| compound | symmetry | case | method | remark | result |
|---|---|---|---|---|---|
| diffusion of the pair of substitutional S and a vacancy on Al sites along the Σ3 (112)[1-10] symmetric tilt grain boundary in L12 Al3Sc | - | - | PBEsol | not checked against measurements | migration energy along [1-10] 1.41 eV; migration energy along [11-1] 1.75 eV; lowest-direction migration energy relative to bulk 0.06 eV; migration barrier in the easiest direction minus the bulk's, plus the segregation energy -1.63 eV |
| diffusion of the pair of substitutional S and a vacancy on Cu sites in bulk θ-CuAl2 | - | - | PBEsol | the same calculation in r2SCAN missed its lab check; the defect's lowest form includes an antisite, and might come apart; a path might leave an antisite behind | migration barrier Em 1.19 eV |
| cubic Sc2O3 | Ia-3 | S_{i} diffusion, path: the lowest for long-range travel, charge +2 | r2SCAN | not checked against measurements | diffusion barrier 1.24 eV |
| W2C | P-31m | Be_{i} diffusion | PBEsol on r2SCAN geometries | not checked against measurements | activation energy for migration within the (001) plane 2.13 eV; Em (3D) 2.72 eV; solution energy at the highest saddle point, relative to bulk Be 3.79 eV |
| TiB2 | P6/mmm | Sn diffusion by exchange with a vacancy, occupying the Ti lattice site, associated with a missing Ti atom | optB86b-vdW on r2SCAN geometries | not checked against measurements; an upper bound; activation energies built on it missed their lab check | activation energy for migration within the (001) plane 5.65 eV; upper limit on the migration energy for diffusion in all three dimensions 8.81 eV; E_saddle,max (solute hops) − E_min (solute–vacancy pair) 1.12 eV |
| TaC | Fm-3m | Cd diffusion by exchange with a vacancy, occupying the C lattice site, associated with a missing C atom | optB86b-vdW on r2SCAN geometries | not checked against measurements; activation energies built on it missed their lab check | Em (3D) 3.14 eV; E_saddle,max (solute hops) − E_min (solute–vacancy pair) 3.05 eV |
| MoP | P-6m2 | Ir migration by the interstitial mechanism | optB86b-vdW on r2SCAN geometries | not checked against measurements | Em (3D) 1.88 eV; solution energy at the highest saddle point, relative to bulk Ir 7.39 eV |
| TiSi2 | Fddd | Cr_{i} diffusion, cell setting with a < b < c | r2SCAN | not checked against measurements; a lower path may be missing | migration energy along [1-10] 0.55 eV; Em (3D) 0.58 eV; solution energy at the highest saddle point, relative to bulk Cr 3.54 eV |
| Nb2N | P-31m | Na diffusion by exchange with a vacancy, occupying the Nb lattice site, associated with a missing Nb atom | PBEsol on r2SCAN geometries | not checked against measurements; activation energies built on it missed their lab check | activation energy for migration within the (001) plane 3.72 eV; upper limit on the migration energy for diffusion in all three dimensions 3.96 eV; E_saddle,max (solute hops) − E_min (solute–vacancy pair) 1.47 eV |
| MoC | P-6m2 | Li diffusion by exchange with a vacancy, occupying the Mo lattice site, associated with a missing Mo atom | RPBE on r2SCAN geometries | not checked against measurements; activation energies built on it missed their lab check | activation energy for migration within the (001) plane 2.45 eV; upper limit on the migration energy for diffusion in all three dimensions 3.25 eV; E_saddle,max (solute hops) − E_min (solute–vacancy pair) 0.84 eV |
| Mo | Im-3m | La diffusion by exchange with a vacancy, occupying the Mo lattice site, associated with a missing Mo atom | optB86b-vdW on r2SCAN geometries | not checked against measurements | Em (3D) 2.18 eV; E_saddle,max (solute hops) − E_min (solute–vacancy pair) 2.18 eV; binding energy of the solute–vacancy pair (positive values mean binding) 1.33 eV |
| RuTi | Pm-3m | Sb diffusion by exchange with a vacancy, occupying the Ti lattice site, associated with a missing Ti atom | PBEsol on r2SCAN geometries | not checked against measurements; activation energies built on it missed their lab check | Em (3D) 2.77 eV; E_saddle,max (solute hops) − E_min (solute–vacancy pair) 2.75 eV |
| NbN | P-6m2 | Mn migration by the vacancy mechanism, on N's site, paired with a vacancy of N | PBEsol on r2SCAN geometries | not checked against measurements; an upper bound; a lower path may be missing; activation energies built on it missed their lab check | activation energy for migration within the (001) plane 3.19 eV; upper limit on the migration energy for diffusion in all three dimensions 4.97 eV; E_saddle,max (solute hops) − E_min (solute–vacancy pair) 2.44 eV |
| MgO | Fm-3m | N migration by the vacancy mechanism, path: the lowest for long-range travel, on O's site, paired with a vacancy of O, charge -1 | HSE06 | not checked against measurements | diffusion barrier 5.27 eV |
| diffusion of the pair of substitutional S and a vacancy on Co sites along the Σ11 (113)[1-10] symmetric tilt grain boundary in fluorite CoSi2 | - | - | RPBE | not checked against measurements; a lower path may exist | migration energy along [1-10] 3.79 eV |
| Si2N2O | Cmc21 | Co_{i} diffusion, path: the lowest for long-range travel along one line, charge 0 | r2SCAN | not checked against measurements | diffusion barrier 0.64 eV |
| TiC | Fm-3m | Li_{i} diffusion | RPBE on r2SCAN geometries | not checked against measurements | Em (3D) 1.44 eV; solution energy at the highest saddle point, relative to bulk Li 5.25 eV |
| Ti3SiC2 | P63/mmc | Na_{i} diffusion | optB86b-vdW on r2SCAN geometries | not checked against measurements | activation energy for migration within the (001) plane 0.17 eV; upper limit on the migration energy for diffusion in all three dimensions 6.03 eV; solution energy at the highest saddle point, relative to bulk Na 4.10 eV |
| Mo2C | Pbcn | Sn_{i} diffusion, setting with a shortest and b longest | RPBE on r2SCAN geometries | not checked against measurements | migration energy along [001] 0.69 eV; Em (3D) 1.89 eV; solution energy at the highest saddle point, relative to bulk Sn 8.24 eV |
| TaN | P-62m | Li diffusion by exchange with a vacancy, occupying the Ta lattice site, associated with a missing Ta atom | r2SCAN | not checked against measurements; a structure wasn't relaxed in its final electronic state; activation energies built on it missed their lab check | activation energy for migration within the (001) plane 4.07 eV; upper limit on the migration energy for diffusion in all three dimensions 4.55 eV; E_saddle,max (solute hops) − E_min (solute–vacancy pair) 1.27 eV |
| CdTe | - | O_{i} diffusion, path: the lowest for long-range travel, charge 0 | PBEsol | not checked against measurements | diffusion barrier 0.69 eV |
| Ir | Fm-3m | Os diffusion by exchange with a vacancy, occupying the Ir lattice site, associated with a missing Ir atom | r2SCAN | not checked against measurements | Em (3D) 3.19 eV; E_saddle,max (solute hops) − E_min (solute–vacancy pair) 3.19 eV; binding energy of the solute–vacancy pair (positive values mean binding) -0.01 eV |
| HfC | Fm-3m | Hf diffusion via vacancies, diffusion of a constituent element | optB86b-vdW on r2SCAN geometries | not checked against measurements; a lower path may be missing; activation energies built on it missed their lab check | Em (3D) 4.77 eV |
| diffusion of the interstitial H along the coincidence interface of NiAl(110) with O-terminated α-quartz SiO2(0001) | - | matched at 15:8 surface cells, rotated by 30°, SiO2 strained by 2.9% and 0.8% | RPBE | the same calculation in r2SCAN missed its lab check; an idealized interface; some host atoms leave their sites in the lowest form | migration energy along [1-10] 1.16 eV; lowest-direction migration energy relative to bulk 0.23 eV; migration barrier in the easiest direction minus the bulk's, plus the segregation energy -1.13 eV |
| NiAl | Pm-3m | Ru diffusion by exchange with a vacancy, starting from Ru_Al + V_Al, lowest-energy pair with Ru moved to the Ni site | PBEsol on r2SCAN geometries | not checked against measurements; a lower, disordered structure isn't counted; an upper bound; activation energies built on it missed their lab check | Em (3D) 2.12 eV; E_saddle,max (solute hops) − E_min (solute–vacancy pair) 1.15 eV |
| ZrB2 | P6/mmm | Sb diffusion by exchange with a vacancy, occupying the Zr lattice site, associated with a missing Zr atom | r2SCAN | not checked against measurements; an upper bound; activation energies built on it missed their lab check | activation energy for migration within the (001) plane 4.83 eV; upper limit on the migration energy for diffusion in all three dimensions 8.55 eV; E_saddle,max (solute hops) − E_min (solute–vacancy pair) 0.73 eV |
| zircon (ZrSiO4) | - | Ge_{i} diffusion, path: the lowest for long-range travel along one line, charge 0 | HSE06 | not checked against measurements | diffusion barrier 0.33 eV |
| zinc-blende SiGe | F-43m | Mn migration by the interstitial mechanism, an ordered alloy, path: the lowest for long-range travel, charge 0 | PBEsol | an unconfirmed saddle; not checked against measurements | diffusion barrier 0.60 eV; migration volume (positive if pressure raises the barrier) 5.3 Å3; dE_m/dε for in-plane biaxial strain, (001) plane (ε > 0 in tension, min. over orientations) -34 meV/%; biaxial strain sensitivity of the activation energy for migration, (001) plane, tension positive, signed maximum over orientations -31 meV/%; lowest (signed) strain coefficient of the migration energy among orientations, under uniaxial tension along [110] -21 meV/%; upper limit over orientations of the slope of hopping barrier versus tensile strain, uniaxial loading along [110] -12 meV/% |
| Al | Fm-3m | La diffusion by exchange with a vacancy, occupying the Al lattice site, associated with a missing Al atom | RPBE on r2SCAN geometries | not checked against measurements | Em (3D) 0.65 eV; E_saddle,max (solute hops) − E_min (solute–vacancy pair) 0.01 eV; binding energy of the solute–vacancy pair (positive values mean binding) 0.63 eV |
| PtAl2 | Fm-3m | Cr diffusion by exchange with a vacancy, occupying the Al lattice site, associated with a missing Al atom | PBEsol on r2SCAN geometries | not checked against measurements; activation energies built on it missed their lab check | Em (3D) 0.93 eV; E_saddle,max (solute hops) − E_min (solute–vacancy pair) 0.85 eV |
| ZrC | Fm-3m | Co migration by the vacancy mechanism, on C's site, paired with a vacancy of C | r2SCAN | not checked against measurements; activation energies built on it missed their lab check | Em (3D) 2.34 eV; E_saddle,max (solute hops) − E_min (solute–vacancy pair) 0.49 eV |
| NbB2 | P6/mmm | Ag diffusion by exchange with a vacancy, occupying the Nb lattice site, associated with a missing Nb atom | RPBE on r2SCAN geometries | not checked against measurements; an upper bound; activation energies built on it missed their lab check | activation energy for migration within the (001) plane 5.32 eV; upper limit on the migration energy for diffusion in all three dimensions 7.69 eV; E_saddle,max (solute hops) − E_min (solute–vacancy pair) 0.36 eV |